Calculated properties

compound & symmetry & system & method & remark & result \\
\hline
LaFeCo & Imma & on the lattice of ScFeCo & GAM & - & electronic density of states near the Fermi level (within about 0.2 eV) 1.262 states/eV per atom; degree of spin polarisation around E$_F$ -59.36 %; largest single-site spin moment (m$_{max}$) 2.215 Bohr magnetons \\
SnHf$_2$S$_5$Te & P3m1 & ε$_{biax}$ = +3% in the (0001) plane & r2SCAN+D3(BJ) & doubtful: the average over energy may be far from the value at the Fermi level itself, and can even change the other way & electronic density of states near the Fermi level (within about 0.2 eV) 0.068 states/eV per atom \\
SnAg$_2$SbS$_4$ & P2/m & - & r2SCAN+rVV10 & - & electronic density of states near the Fermi level (within about 0.2 eV) 0.201 states/eV per atom \\
fcc Pd & - & - & AM05 & - & electronic density of states near the Fermi level (within about 0.2 eV) 2.288 states/eV per atom; mean carrier speed at the Fermi energy 2.864 10⁵ m/s \\
rhenium boride (ReB$_3$) & R-3m & - & rSCAN & - & electronic density of states near the Fermi level (within about 0.2 eV) 0.320 states/eV per atom \\
Ru$_3$Ti$_3$Si$_2$Ge & P-6 & - & rSCAN & - & electronic density of states near the Fermi level (within about 0.2 eV) 0.593 states/eV per atom \\
CuPbS3 & P21/m & on the lattice of CuGeS3 & rev-vdW-DF2 & doubtful: a control may not isolate what it is meant to, or may not be quite as described & electronic density of states near the Fermi level (within about 0.2 eV) 0.336 states/eV per atom \\
Ir-Mg-Zn-Hf compound Ir$_4$MgZnHf$_2$ & I4/mmm & at the lattice parameters of Ir$_4$MgZnAl$_2$ & PBEsol & - & electronic density of states near the Fermi level (within about 0.2 eV) 0.171 states/eV per atom \\
copper indium selenide (CuInSe$_2$) & R-3m & - & r²SCAN & - & electronic density of states near the Fermi level (within about 0.2 eV) 0.450 states/eV per atom; mean carrier speed at the Fermi energy 4.314 10⁵ m/s \\
TaSn2S2Se4 & C2/m & +0.75% shear strain between [010] and [100] & TASK & - & electronic density of states near the Fermi level (within about 0.2 eV) 0.161 states/eV per atom \\
niobium sulfide (NbS$_2$) & P-6m2 & 1 GPa & r2SCAN+D3(BJ) & - & electronic density of states near the Fermi level (within about 0.2 eV) 0.857 states/eV per atom; mean carrier speed at the Fermi energy 2.441 10⁵ m/s \\
Ta-Ag compound TaAg$_8$ & I4/mmm & ε$_{biax}$ = -0.8% in the (001) plane & PBEsol & - & electronic density of states near the Fermi level (within about 0.2 eV) 0.595 states/eV per atom; ΔE vs. the undeformed cell 0.404 meV atom⁻¹; average in-plane stress (tensile positive) -0.533 GPa \\
Cr$_2$SbTe$_6$ & P-31m & - & r2SCAN+rVV10 & - & electronic density of states near the Fermi level (within about 0.2 eV) 0.506 states/eV per atom; degree of spin polarisation around E$_F$ -8.83 %; largest single-site spin moment (m$_{max}$) 3.111 Bohr magnetons \\
Ti5Cu3Al2 & P3m1 & - & r²SCAN & - & electronic density of states near the Fermi level (within about 0.2 eV) 0.735 states/eV per atom \\
ZnBiSbO & P4/nmm & at the lattice parameters of YZnSbO & mBEEF & - & electronic density of states near the Fermi level (within about 0.2 eV) 0.153 states/eV per atom \\
CuBr2 & C2/m & - & rev-vdW-DF2 & - & electronic density of states near the Fermi level (within about 0.2 eV) 0.664 states/eV per atom; mean carrier speed at the Fermi energy 3.546 10⁵ m/s \\